Computed values

PBE0-D3(BJ)//ωB97X-D3(BJ) gives the gas-phase dissociation InH(OMe) → In(OMe) + H (remark: not checked against measurements) a BDE(0 K) of 0.87 eV. CCSD(T)//ωB97X-D3(BJ) gives the gas-phase dissociation Ti(NH2)(NMe2) → Ti(NH2) + NMe2 (remark: not checked against measurements; a structure keeps a stray imaginary mode) a BDE(0 K) of 3.81 eV. B2GP-PLYP-D3(BJ)//ωB97X-D3(BJ) gives the gas-phase dissociation MgEt(OH) → Mg(OH) + C2H5 (remark: not checked against measurements) a BDE(0 K) of 2.34 eV. ωB97M-V//ωB97X-D3(BJ) predicts that the gas-phase dissociation ZnMe(OH) → Zn(OH) + CH3 (remark: not checked against measurements) has a BDE(0 K) of 3.27 eV. CCSD(T)//ωB97X-D3(BJ) predicts that the gas-phase dissociation MoO2(NMe2) → MoO(NMe2) + O (remark: not checked against measurements; some of this molecule's thresholds have a large triples correction) has a BDE(0 K) of 6.77 eV. PBE0-D3(BJ)//ωB97X-D3(BJ) predicts that the dissociation of ReO2F3 into ReO2F2 and F in the gas phase (remark: not checked against measurements) has a BDE(0 K) of 4.05 eV. r2SCAN-D4//ωB97X-D3(BJ) gives the gas-phase dissociation Ir(acac)(chd) → Ir(chd) + acac (acac: acetylacetonato, chd: 1,3-cyclohexadiene) (remark: not checked against measurements) a BDE(0 K) of 5.16 eV. B2GP-PLYP-D3(BJ)//ωB97X-D3(BJ) gives the gas-phase dissociation AsCl2(NHtBu) → AsCl(NHtBu) + Cl (remark: not checked against measurements) a BDE(0 K) of 3.28 eV.